Simulation summary

Within r2SCAN with spin-orbit coupling, NaHgAs (Pnma, No. 62) is found to have an electronic band gap (r2SCAN meta-GGA, SOC included) of 0.00 eV.

Within r2SCAN with spin-orbit coupling, Bi₂Sb₂PoSe₂ (R3̄m, No. 166) is found to have an electronic band gap (r2SCAN meta-GGA, SOC included) of 0.00 eV.

Within r2SCAN with spin-orbit coupling, Ca₂SnGe₅Se₈ (Cmmm, No. 65) is found to have an electronic band gap (r2SCAN meta-GGA, SOC included) of 0.00 eV.

InAlTe2 (I4/mcm) was studied in r2SCAN with spin-orbit coupling, where its electronic band gap (r2SCAN meta-GGA, SOC included) equals 0.06 eV.

Within r2SCAN with spin-orbit coupling, BaIn₂BiSb (P2₁/m, No. 11) is found to have an electronic band gap (r2SCAN meta-GGA, SOC included) of 0.05 eV.

Li₂BaSn (Pmmn, No. 59) was studied in r2SCAN with spin-orbit coupling, where its electronic band gap (r2SCAN meta-GGA, SOC included) equals 0.00 eV.